DFT results

compound  system  method  remark  E_CBM(0.56 Γ→K) − E_vac (top side) [eV]  proportion of the conduction-band-edge state localised in layer 1 from the bottom [%]  proportion of the conduction-band-edge state localised in layer 2 from the bottom [%]  proportion of the conduction-band-edge state localised in layer 3 from the bottom [%]  proportion of the conduction-band-edge state localised in layer 4 from the bottom [%]  proportion of the conduction-band-edge state localised in layer 5 from the bottom [%]
a 5-layer stack of MoSe2 in AbA BcB CaC AbA CaC stacking  sites lettered from the bottom, anions in capitals  r2SCAN+rVV10  not checked against measurements  -4.149  24  39  25  9  3